{"compound": "CoIr7", "space_group": "Fm-3m, cubic", "method": "DFT-r2SCAN", "density of states within about 0.2 eV of the Fermi energy [states/eV per atom]": 0.773, "spin polarization around the Fermi energy [%]": -7.83, "largest local spin magnetic moment μ_spin [Bohr magnetons]": 2.270}
{"compound": "F6FePb", "space_group": "Fm-3m, cubic", "method": "DFT-HSE06", "density of states within about 0.2 eV of the Fermi energy [states/eV per atom]": 0.025, "spin polarization around the Fermi energy [%]": -72.73, "largest local spin magnetic moment μ_spin [Bohr magnetons]": 4.242}
{"compound": "YLuAgO2", "space_group": "I4mm", "method": "DFT-HSE06", "density of states within about 0.2 eV of the Fermi energy [states/eV per atom]": 0.143}
{"compound": "CdIrSr2", "space_group": "Cm, monoclinic", "system": "+2.25% biaxial strain in the (001) plane", "method": "vdW-DF3-opt2", "density of states within about 0.2 eV of the Fermi energy [states/eV per atom]": 0.698, "average Fermi velocity [10⁵ m/s]": 3.744, "elastic strain energy [meV/atom]": 10.02, "avg. in-plane stress (+ = tension) [GPa]": 1.984}
{"compound": "B2BaIr2", "space_group": "Fddd, orthorhombic", "method": "DFT-PBEsol", "density of states within about 0.2 eV of the Fermi energy [states/eV per atom]": 0.222, "polycrystalline shear modulus in the Voigt-Reuss-Hill approximation [GPa]": 71.88, "isotropic Young's modulus in the Voigt–Reuss–Hill (VRH) scheme [GPa]": 188.7, "VRH Poisson's ratio": 0.313, "longitudinal sound speed in the polycrystalline material [km s⁻¹]": 4.799, "isotropic aggregate VS [km s⁻¹]": 2.505}
{"compound": "InMg3N3", "space_group": "P4/mmm, tetragonal", "method": "TASK", "density of states within about 0.2 eV of the Fermi energy [states/eV per atom]": 0.356}
{"compound": "fluorite-type Al2Cu", "method": "r²SCAN+rVV10", "density of states within about 0.2 eV of the Fermi energy [states/eV per atom]": 0.269, "average Fermi velocity [10⁵ m/s]": 11.82}
{"compound": "Hf3Ta2Zr", "space_group": "P4/mmm, tetragonal", "method": "MS1", "density of states within about 0.2 eV of the Fermi energy [states/eV per atom]": 1.686}
{"compound": "CrRh", "space_group": "P4/mmm, tetragonal", "method": "HSE12", "density of states within about 0.2 eV of the Fermi energy [states/eV per atom]": 0.425, "average Fermi velocity [10⁵ m/s]": 7.856, "polycrystalline shear modulus in the Voigt-Reuss-Hill approximation [GPa]": 179.5, "isotropic Young's modulus in the Voigt–Reuss–Hill (VRH) scheme [GPa]": 449.5, "C11 [GPa]": 658.4, "C12 [GPa]": 77.45}
{"compound": "Ta2Te", "space_group": "P4/nmm, tetragonal", "method": "LDA (VWN)", "density of states within about 0.2 eV of the Fermi energy [states/eV per atom]": 0.733}
{"compound": "CuInPdY", "space_group": "F-43m, cubic", "system": "on the lattice of YPtPdIn", "method": "DFT (LDA)", "density of states within about 0.2 eV of the Fermi energy [states/eV per atom]": 0.582, "average Fermi velocity [10⁵ m/s]": 5.533}
{"compound": "MoSi2-type PdZr2", "space_group": "I4/mmm, tetragonal", "method": "DFT-PBEsol", "density of states within about 0.2 eV of the Fermi energy [states/eV per atom]": 0.672, "average Fermi velocity [10⁵ m/s]": 4.269}
{"compound": "lanthanum monogermanide", "space_group": "Pnma, orthorhombic", "system": "on the lattice of LaSi", "method": "DFT (LDA)", "density of states within about 0.2 eV of the Fermi energy [states/eV per atom]": 0.827}
{"compound": "Ga2MgTi", "space_group": "P4/mmm, tetragonal", "method": "DFT (LDA)", "density of states within about 0.2 eV of the Fermi energy [states/eV per atom]": 0.359, "average Fermi velocity [10⁵ m/s]": 5.399}
{"compound": "rutile-type tungsten(IV) oxide", "system": "+1% biaxial strain in the (100) plane", "method": "DFT-r2SCAN", "density of states within about 0.2 eV of the Fermi energy [states/eV per atom]": 0.261, "isotropically averaged Drude plasma energy [eV]": 4.115, "(ρλ)_avg over directions [10⁻¹⁶ Ω m²]": 16.78, "elastic strain energy [meV/atom]": 2.523, "avg. in-plane stress (+ = tension) [GPa]": 3.680}
{"compound": "As2InZn", "space_group": "P2/m, monoclinic", "method": "BEEF-vdW", "density of states within about 0.2 eV of the Fermi energy [states/eV per atom]": 0.377, "average Fermi velocity [10⁵ m/s]": 7.744}